Q: What does B3LYP-D4/C-PCM give for the second transition state in the aqueous cleavage of the Ti-O bond of Ti(OH)3-OTi(OH)3 (a cluster model of TiO2) by H3PO4 (1 further explicit water, etchant at 1 mol/L, a path on which the metal first binds the new group; at this point: H transfer)?
A: The Ti-O distance (bond to the leaving group) is 1.973 Å and the magnitude of the imaginary frequency is 725 cm-1.

Task: estimate the GGA-PBEsol result for rutile TiO2 with 2 La for Ti and 1 W for Ti in 16 formula units (lowest arrangement found, stress-free, space group P1) (remark: not checked against measurements; the rutile cell is partly reconstructed; the rutile cell can't hold a distortion that may lower it).
Answer: lowest zone-center optical phonon (48-atom cell, no LO-TO splitting) 48 cm-1 and highest zone-center optical phonon (48-atom cell, no LO-TO splitting) 911 cm-1

Q: What does DD-PBE0 on HSE06 geometries give for the B–O complex (B$_\text{N}$–O$_\text{N}$) in h-boron nitride (space group P6$_3$/mmc) (at the measured lattice, charge 0, spin 1/2, about C1 symmetry, nucleus: O with 3 B at 1.44 to 1.53 Å, part of the defect, 2.62 Å from the atom with the most spin)?
A: The isotropic ¹⁷O hyperfine coupling a is 0.51 MHz, the axial ¹⁷O hyperfine coupling b (A∥ = a + 2b) is -1.36 MHz, the quadrupole coupling eQVzz/h of ¹⁷O is 4.76 MHz and the net spin on the atom (in its Voronoi cell) is 0.011 electrons.

Task: estimate the LAK ΔSCF on r2SCAN geometries result for an In atom (neighbours O at 2.13, 2.18, 2.22, 2.40 and 2.44 Å; H at 1.81 Å; nearest metal In at 3.05 Å; 1.81 Å from the defect) at interstitial H (charge -1; as H on metal; nearest metals In at 1.8 Å, In at 2.0 Å, In at 2.9 Å, In at 3.1 Å and In at 3.1 Å) in glassy In$_2$O$_3$ (remark: not checked against measurements; a learned potential made the glass; usually not the lowest form at this charge; includes a lasting rearrangement of the glass; without the cell's charged background, about 0.2 eV higher per unit of positive charge).
Answer: core-level In 3d binding-energy shift (relative to its element's mean in the defect-free film) 0.17 eV

Task: estimate the DFT-LDA result for perovskite BaZrO3 with 2 N for O and 1 O vacancy in 8 formula units (lowest arrangement found, stress-free, space group P1, pseudocubic axes a ≤ b ≤ c) (remark: the same calculation in PBEsol on the r2SCAN+rVV10 structure missed its lab check).
Answer: optical permittivity along a 5.07, optical permittivity along b 5.30 and optical permittivity along c 5.23

Q: What does r2SCAN meta-GGA give for an O atom (bonded to 2 In and 1 Ga at 1.94 to 2.15 Å) in amorphous oxide of In and Ga in the atomic ratio 2:1 (undefected host, quenched structure no. 7) (remark: such values missed their lab check; a learned potential made the glass)?
A: The quadrupole coupling C_Q of ¹⁷O is -2.90 MHz and the field-gradient asymmetry η is 0.81.

Task: estimate the DD-r2SCAN result for the S–vacancy complex (S$_\text{Si}$–Vac$_\text{Si}$) in diamond cubic silicon (space group Fd$\bar{3}$m) (most stable geometry for each charge state) (remark: the spin is unsure).
Answer: relaxation volume (charge 0) -22.1 Å³, slope of the formation energy with tensile biaxial strain in the (001) plane (charge 0, minimum over orientations) 77 meV/%, slope of the formation energy with tensile biaxial strain in the (001) plane (charge 0, maximum over orientations) 220 meV/%, slope of the formation energy with tensile strain under uniaxial stress along [110] (charge 0, minimum over orientations) 4 meV/% and slope of the formation energy with tensile strain under uniaxial stress along [110] (charge 0, maximum over orientations) 202 meV/%

Task: estimate the harmonic transition-state theory on r2SCAN+rVV10//rev-vdW-DF2 result for the reaction IrO(MeCp)* → Ir(MeCp)* + O* on Ir(211) (remark: the same calculation in rev-vdW-DF2 missed its lab check on barriers; an adsorbate's ring lies on the surface, and has nearly left its metal).
Answer: log10 of the forward rate constant in s⁻¹ (200 °C) 8.6, log10 of the forward rate constant in s⁻¹ (300 °C) 9.3 and log10 of the forward rate constant in s⁻¹ (400 °C) 9.9

Task: estimate the optB88-vdW//rev-vdW-DF2 result for the reaction IrF* → Ir* + F* on Si-terminated IrSi(011) (axes b < a < c) precovered with 5.1 F per nm² (supercell area of 1.57 nm²) (remark: the same calculation in rev-vdW-DF2 missed its lab check on clean surfaces' barriers; the surface itself rearranges; the layer rearranges into a higher form than its reference, and a lower one may exist; an adsorbed state may be short-lived).
Answer: reverse activation barrier from the separately adsorbed products 0.47 eV

Q: What does HISS give for Ge on Ga's site with added H near the interface of Al2O3 on cation-terminated In0.5Ga0.5As(001) (3.6 Å into the In$_{0.5}$Ga$_{0.5}$As from interface 1, its upper cation-terminated (001) face against Al$_2$O$_3$) (remark: one site in one model; not checked against measurements)?
A: The binding energy (positive if bound) relative to a free H atom (charge +1 before and after) is 0.87 eV, the binding energy (positive if bound) relative to a free H atom (charge 0 before and after) is 1.92 eV and the binding energy (positive if bound) relative to a free H atom (Fermi level at the CBM of In0.5Ga0.5As) is 1.36 eV.

Q: What does r2SCAN+rVV10 give for the reaction O-H* + Hf(NMe2)4 → O-Hf(NMe2)3* + HNMe2 (first ligand exchange) on hydroxylated wurtzite ZnO(10-10), with 3.0 terminal OH, 3.0 bridging OH and 3.0 H2O per nm² (1.34 nm² cell)?
A: The length of the new Hf-O bond in the product is 2.27 Å.

Task: estimate the harmonic transition-state theory on r2SCAN+rVV10//rev-vdW-DF2 result for the bond-breaking step N$_2$O* → NO* + N* on oxygen-precovered molybdenum (110), 10.7 O nm⁻² (supercell area of 1.12 nm²) (remark: the same calculation in rev-vdW-DF2 missed its lab check on clean surfaces' barriers; the layer rearranges into a higher form than its reference, and a lower one may exist; the layer has a lower arrangement that the search missed; the barrier may be far too high, as the path may not begin at the reactant's lowest pose; the barrier may be far too high, as the top wasn't joined to the reactant; no saddle, as the path falls straight to the products).
Answer: log10 of the backward rate constant in s⁻¹ (300 °C, per site at unit coverages) -15.4

Q: What does r2SCAN ΔSCF on r2SCAN+rVV10 geometries give for a surface Ti atom (bonded to 9 Ti, and to Co of the adsorbate; level with the adsorbate-free surface's top heavy atom) beside the adsorbed product of the step CoCp(CO)2 → Co(C5H5)(CO)* + CO* on bare Ti(0001) (coverage 0.84 per nm²) (remark: its lab check passed, but had no case like this; the product may have lower forms)?
A: The core-level Ti 2p3/2 binding energy (from the Fermi level, calibrated to one measured line) is 453.62 eV, the core-level Ti 2p3/2 binding-energy shift (relative to the substrate's own line) is -0.11 eV, the initial-state part of the Ti 2p3/2 shift (relative to the substrate's own line) is -0.10 eV and the final-state (screening) part of the Ti 2p3/2 shift (relative to the substrate's own line) is -0.01 eV.

Q: What does HSE06 hybrid DFT give for C on Si's site next to C on Si's site in 4H-SiC (space group P63mc) (4H polytype, charge +1, spin 1/2, on the quasi-cubic site of Si and the quasi-cubic site of Si, about C1 symmetry, nucleus: Si with 4 C at 1.88 to 1.92 Å, 4.29 Å from the atom with the most spin) (remark: the isotropic part lacks core polarization)?
A: The isotropic ²⁹Si hyperfine coupling a is -19.2 MHz and the axial ²⁹Si hyperfine coupling b (A∥ = a + 2b) is -2.74 MHz.

Task: estimate the r2SCAN+rVV10 result for a wurtzite-phase Al$_{0.67}$Sc$_{0.33}$N (0001) layer between two grounded Ti-terminated TiN (111) contacts (8 cation planes thick, ordered alloy with zigzag chains of the rarer cation, rock-salt TiN strained to fit the film, abrupt single-domain model, with 1/3 N removed and 1/3 O added for each outermost cation at its top interface, polarized away from the top interface, planes counted from the interface that the polarization points away from) (remark: not checked against measurements; the electrode is strained by up to 5.6%).
Answer: mean cation Bader charge in cation plane 7 2.22 e and mean cation Bader charge in cation plane 8 1.73 e

Task: estimate the HSE06 hybrid DFT result for an O vacancy with added 2 F near the interface of nitrided SiO2 on the polar faces of 4H-SiC (d = 0.9 Å into nitrided a-SiO$_2$, interface 1 (4H-SiC Si face, (0001))) (remark: one site in one model; not checked against measurements).
Answer: binding energy (positive if bound) relative to 2 free F atoms (charge 0 before and after) 10.74 eV, binding energy (positive if bound) relative to 2 free F atoms (Fermi level at the VBM of 4H-SiC) 10.25 eV, binding energy (positive if bound) relative to 2 free F atoms (Fermi level at mid-gap of 4H-SiC) 10.74 eV and binding energy (positive if bound) relative to 2 free F atoms (Fermi level at the CBM of 4H-SiC) 10.74 eV

Q: What does r2SCAN on r2SCAN+rVV10 geometries give for an O atom (in C3CoO3; bonded to C, and to Ti of the surface; O-C 1.18 Å, O-surface Ti 2.43 Å) of reacted Co(CO)3(NO) (split into C3CoO3 (on Si and Ti), N (on Si and Ti) and O (on Si and Ti)) on bare, unpassivated (001) surface of the C54 polymorph of TiSi$_2$ (θ = 0.64 nm⁻²) (remark: the thin slab distorts; the surface is metastable, as it has a lower form; other products may be lower)?
A: The Bader charge of O (ground state) is -1.22 e, the Bader charge of O (with the core hole, counting its charge) is -0.78 e and the adsorbate's gain of Bader electrons with the core hole (which overstates the charge transfer) is 0.82.

Q: What does HSE06 on r2SCAN geometries give for a Zn atom (bonded to 4 O; 3.79 Å from the defect) at interstitial H (charge +1; as a hydroxyl; nearest metals Zn at 2.3 Å, Zn at 2.4 Å, In at 2.5 Å, In at 2.7 Å and Zn at 2.9 Å) in amorphous oxide of In and Zn in the atomic ratio 1:5 (remark: such values missed their lab check; a learned potential made the glass)?
A: The quadrupole coupling C_Q of ⁶⁷Zn is 33.6 MHz.

Q: What does r2SCAN+rVV10 on rev-vdW-DF2 geometries give for an ordered monolayer of the carboxylic acid C3H6O2 (R-COOH → RCOO* + ½ H2, R = ethyl) on bare Ta(110) (4.35 molecules per nm², 1 per cell) (remark: not checked against measurements; a carboxylate has bent over, and binds through its carbon too)?
A: The reaction energy per molecule (from the uncoated surface and the gas, negative if favourable) is -3.82 eV.

Q: What does rev-vdW-DF2//r2SCAN+rVV10 give for the reaction PH3(g) → PH2* + H* (dissociative adsorption; PH2 goes to the Ga atom and H to the Sb atom) at two bonded surface atoms (bare Ga and bare Sb) on clean GaAs(110) surface (1.35 nm² supercell) (remark: r2SCAN+rVV10 missed its lab check on barriers)?
A: The activation barrier (from the adsorbed state) is 1.35 eV, the transition-state energy (relative to the separated reactants) is 0.71 eV and the reverse barrier is 0.54 eV.

Q: What does harmonic transition-state theory on RPBE//rev-vdW-DF2 give for Rh(100): cyclo[C(O)CCH$_2$CHCHCCHCH]* → cyclo[C(O)CCHCHCHCCHCH]* + H*?
A: The log10 of the forward rate constant in s⁻¹ (200 °C) is 5.6, the log10 of the forward rate constant in s⁻¹ (300 °C) is 6.9, the log10 of the forward rate constant in s⁻¹ (400 °C) is 7.9 and the log10 of the backward rate constant in s⁻¹ (300 °C, per site at unit coverages) is 5.5.

Task: estimate the r2SCAN-D4/SMD//B3LYP-D4 result for the Si-O bond-breaking step in wet etching of SiO$_2$ (modeled by the SiF$_3$-OSiH$_3$ cluster) by liquid water (cluster-continuum, 1 added explicit waters, pure H2O, addition–elimination via an adduct) (remark: this method missed its lab check; the change with temperature is unreliable).
Answer: log10 of the Eyring rate per bond in s⁻¹ (80 °C, in pure water) 5.1 and log10 of the Eyring rate per bond in s⁻¹ (160 °C, in pure water) 5.0

Task: estimate the rev-vdW-DF2 result for an ordered monolayer of the phosphonic acid C11H23O3P (R-PO(OH)2 → RPO3H* + H*, R = undec-10-enyl, H* on a surface anion) on clean rutile SnO$_2$(110) slab (2.33 molecules per square nanometre, with 1 in the computational cell) (remark: sensitive to the slab's thickness; protons moved, so the layer isn't quite the equation's product).
Answer: number of gauche bonds in the tails 0 per cell, mean number of bonds to the surface 2 per molecule and mean bond length from the molecule's O to the surface's Sn 2.06 Å

Q: What does r2SCAN + T-matrix give for P incorporated on the B sublattice (P$_\text{B}$) in cubic boron arsenide (charge state q = 0) (remark: not checked against measurements; rough, as its electronic state depends on the k-points)?
A: The lowest resonant phonon-scattering frequency (sharp or broad, from the scattering phase shifts) is 2.2 THz.

Q: What does HSE06-D3(BJ)//r2SCAN+rVV10 give for the reaction CH3(g) + H* → CH4(g) (abstraction by a radical) at a surface C atom on H-covered diamond(110) (1.07 nm² cell) (remark: not checked against measurements)?
A: The adsorption energy before reaction (negative if bound) is -0.15 eV, the reaction energy (from the separated reactants to the separated products) is -0.48 eV, the reaction energy (from the separated reactants to the adsorbed products, before desorption) is -0.64 eV and the desorption energy of the gaseous product is 0.17 eV.

Q: What does PBE0-D3(BJ)/SMD//B3LYP-D4 with no outer waters give for the aqueous conversion of [Zr(C2H3O2)(OH)(H2O)5]²⁺ (dodecahedral, singlet, ligand bound by 2 carboxyl O) to [Zr(C2H3O2)(OH)(H2O)6]²⁺ (dodecahedral, singlet, ligand bound by 1 carboxyl O) (balanced by liquid water; ligand, in any protonation state: acetate) (remark: not checked against measurements)?
A: The standard Gibbs energy change at 25 °C is 18.1 kJ/mol.

Q: What does DD-RSH-CAM give for Bi incorporated on the Te sublattice (Bi$_\text{Te}$) in sphalerite zinc telluride (remark: spin-orbit coupling matters here, and is left out; this method missed its lab check)?
A: The transition level above valence band (+1/0) is 0.31 eV, the transition level below conduction band (+1/0) is 2.49 eV, the transition level above valence band (0/-1) is 0.76 eV and the transition level below conduction band (0/-1) is 2.05 eV.

Task: estimate the HSE06 hybrid DFT result for the Ca–N complex (Ca$_\text{Y}$–N$_\text{O}$) in cubic yttrium oxide (space group Ia$\bar{3}$) (charge +1, spin 1/2, on the Y site with 6 O at a mean 2.28 Å, about C1 symmetry, nucleus: O with 1 N at 1.39 Å, 1 Ca at 2.32 Å and 2 Y at 2.44 to 2.52 Å, 1.39 Å from the atom with the most spin).
Answer: net p spin on the atom (in its PAW sphere) 0.163 electrons

Task: estimate the B2GP-PLYP-D3(BJ)//ωB97X-D3(BJ) result for gaseous TeMe(NEt2) (name: (diethylamido)(methyl)tellurium) (remark: not checked against measurements; the ion is at best metastable).
Answer: adiabatic ionization energy 6.90 eV

Task: estimate the r2SCAN ΔSCF on r2SCAN+rVV10 geometries result for a C atom (bonded to H, 2 C and Ru, and to Co of the surface) of intact adsorbed RuCp2 on Co(0001) (clean surface) (θ = 1.19 nm⁻²) (remark: not checked against measurements; partly dissociated, with a bond stretched by over 18%; at best metastable, as a reacted form is lower).
Answer: core-level C 1s binding-energy shift (relative to C bonded to H, 2 C and Ru in gaseous RuCp2, after adding the adsorbate-free surface's work function) -0.92 eV, initial-state part of the C 1s shift (relative to C bonded to H, 2 C and Ru in gaseous RuCp2, after adding the adsorbate-free surface's work function) 1.62 eV and final-state (screening) part of the C 1s shift (relative to C bonded to H, 2 C and Ru in gaseous RuCp2, after adding the adsorbate-free surface's work function) -2.54 eV

Task: estimate the ωB97M-V with measured sublimation enthalpies and rev-vdW-DF2's formation energy of the solid result for the reaction Ir(C2H4)2Cp(g) + 15/7 AlH(CH3)2(g) → IrAl(s) + 8/7 AlCp(g) + 2 C2H4(g) + 25/7 CH4(g) (remark: this method missed its lab check).
Answer: reaction enthalpy at 298 K -3.59 eV

Q: What does rev-vdW-DF2 give for an ordered monolayer of the amine C12H27N (R-NH2 → RNH2*, R = dodecyl) on bare β-Ga2O3(010) (2.91 molecules per nm², 2 per cell) (remark: includes a rearrangement of the surface)?
A: The number of gauche bonds in the tails is 0 per cell, the mean number of bonds to the surface is 1 per molecule and the mean bond length from the molecule's N to the surface's Ga is 2.05 Å.